At the LDA level, Ir2MgO6 (Cmmm, No. 65) (remark: doubtful: it includes the strain energy of another functional's geometry) shows an enthalpy of formation of -1.56 eV/atom.
According to r2SCAN, FeInMgCl6 (P312, No. 149) has an enthalpy of formation of -1.39 eV/atom.
At the MACE-MPA-0 (machine-learned potential) level, Pt3VSe6Te2 (P3m1, No. 156) (remark: doubtful: it includes the strain energy of another functional's geometry) shows an enthalpy of formation of -0.41 eV/atom.
At the BEEF-vdW level, GaYO3 (Pm-3m, No. 221) shows an enthalpy of formation of -2.48 eV/atom.